Task: estimate the rev-vdW-DF2 result for the band of the symmetric B-O stretch of OH bonded to B (mixed with the Si-O stretch of O bonded to B and Si; motion of the slab's own bonds; one mode per cell) at the reacting site before the step B-O-H* + Hf(NMe2)4 → B-O-Hf(NMe2)3* + HNMe2 (earlier: BCl3 binds at O-H and loses Cl as HCl, then H2O replaces the grafted group's Cl with OH, releasing HCl (twice)) on low-cristobalite SiO2(101) (single-silanol coverage: 4.9 nm⁻²) (1.6 nm² cell) (remark: such values missed their lab check in r2SCAN+rVV10; less sure, as it couples to atoms that were held).
Answer: harmonic normal-mode frequency 730 cm⁻¹